compound	system	theory	result
the reactant complex of the gas-phase protolysis Rh(CH3O)2F4 + CH3OH → Rh(CH3O)3F3 + HF	quartet	ωB97X-D3(BJ)	S<sub>rel</sub> (298 K, 1 bar, separated reactants as zero) -161.8 J/(mol K); overall charge on the first reactant's atoms by Hirshfeld (stockholder) partitioning -0.33 e; integrated spin density on the atoms of reactant 1 2.01
product complex of the gas-phase abstraction Cu(Me-amd) + O → Cu(CH3NC(CH3)NCH2) + OH	triplet; Me-amd: N,N'-dimethylacetamidinate	ωB97X-D3(BJ)	S<sub>rel</sub> (298 K, 1 bar, separated reactants as zero) -118.2 J/(mol K); bond length d_Cu–O of the additional bond between the two reacting species 1.78 angstrom; MBO of the extra Cu–O bond between the two reactants 1.08; overall charge on the first reactant's atoms by Hirshfeld (stockholder) partitioning 0.49 e; integrated spin density on the atoms of reactant 1 1.83